Crystal	Space group	System	Method	Remark	Result
pair of neutral O and Y atoms in vacuum	-	lowest-energy state found, classical scattering from the repulsive branch, as a function of c.m. collision energy	scalar-relativistic MP2	not checked against measurements	momentum-transfer cross section at 100 eV 2.57 Å²; momentum-transfer cross section at 300 eV 1.60 Å²; momentum-transfer cross section at 1000 eV 0.780 Å²
amorphous In-Ga-Zn oxide (In:Ga:Zn = 4:1:1)	-	O atom (neighbours In at 2.06 Å (which has 5 O), In at 2.08 Å (6 O), In at 2.12 Å (6 O); 2.97 Å from the defect) at an O vacancy holding one H (charge -1; as H on metal; the missing O was bonded to 3 In and 1 Zn; nearest metals Zn at 1.6 Å, In at 2.1 Å, In at 2.2 Å, In at 3.6 Å and In at 3.7 Å)	r2SCAN ΔSCF	not checked against measurements; a learned potential made the glass; it may ionize in a larger cell; metals trap two of the electrons, and in HSE06 such forms are almost never as stable as charge +1; includes a lasting rearrangement of the glass; without the cell's charged background, about 0.2 eV higher per unit of positive charge	ΔBE(O 1s) relative to the O mean in the defect-free film -0.50 eV
O at the Ir/β-Si$_{3}$N$_{4}$ coincidence phase boundary, (111) plane of Ir against (0001) plane of β-Si$_{3}$N$_{4}$	-	1.60 nm² of interface per solute atom, surface cell ratio 25:3, relative rotation 30°, residual Si$_{3}$N$_{4}$ strain 3.2% / 3.2%	RPBE	the same calculation in r2SCAN missed its lab check; an idealized interface, with no sites tried inside the Si3N4; includes a transfer of charge that parted faces wouldn't have	ΔW$_{sep}$ per solute atom (Rice-Wang), solute on the Si$_{3}$N$_{4}$ fracture surface, negative for embrittlement 0.64 eV
zinc-blende InP	F-43m	Mo on In's site	r2SCAN+rVV10	-	shortest Mo–P separation, defect charge +1 2.39 Å; distance of the Mo atom from the lattice site, charge +1 0.05 Å; shortest Mo–P separation, defect charge -1 2.34 Å; distance of the Mo atom from the lattice site, charge -1 0.00 Å
amorphous InZnO_x (In/Zn = 1/5)	-	Zn atom (with a share of the trapped electrons; neighbours O at 1.95, 1.99 and 2.02 Å; nearest metal Zn at 2.44 Å; 3.89 Å from the defect) at an O vacancy holding one H (charge -1; as H on metal; the missing O was bonded to 4 Zn; nearest metals Zn at 1.8 Å, Zn at 1.9 Å, Zn at 2.1 Å, Zn at 2.7 Å and Zn at 3.1 Å)	HSE06 ΔSCF on r2SCAN geometries	not checked against measurements; a learned potential made the glass; it may ionize in a larger cell; metals trap two of the electrons, and in HSE06 such forms are almost never as stable as charge +1; without the cell's charged background, about 0.2 eV higher per unit of positive charge	ΔBE(Zn 2p) relative to the Zn mean in the defect-free film -0.15 eV
an isolated pair of neutral Al and Tc atoms	-	lowest electronic state found, head-on collision, by centre-of-mass energy	scalar-relativistic LDA	not checked against measurements	distance of closest approach at 1000 eV 0.511 Å; distance of closest approach at 3000 eV 0.3415 Å
B2 AlOs	-	-	r2SCAN meta-GGA	not checked against measurements	S$_{F}$,open/S$_{F}$,total 36 %; closed hole pocket share of the Fermi surface area 65 %
gas-phase reaction Sr(tfac)2 → Sr(tfac) + tfac	-	tfac: trifluoroacetylacetonato	r2SCAN-D4//PBE0-D3(BJ)	not checked against measurements	DH_298 (bond dissociation enthalpy) 502.2 kJ mol⁻¹